With r2SCAN ΔSCF on r2SCAN+rVV10 geometries, we obtain for a surface Zr atom (bonded to 6 O, and to Cl of the adsorbate; 1.5 Å below the adsorbate-free surface's top heavy atom) beside reacted SiMe3Cl (split into C3H9Si (on O) and Cl (on Zr)) on hydroxylated (-111) face of monoclinic-phase ZrO2 bearing 4.5 bridging OH groups per square nanometer (0.75 nm⁻² coverage) (remark: its lab check passed, but had no case like this; other products may be lower; less sure for a transition metal in a compound) a Zr 3d5/2 binding energy shift relative to the substrate peak of -0.27 eV, a Zr 3d5/2 XPS shift due to initial-state effects, measured from the substrate's own peak of -0.34 eV and a screening component of the substrate-referenced zirconium 3d5/2 binding-energy shift of 0.07 eV.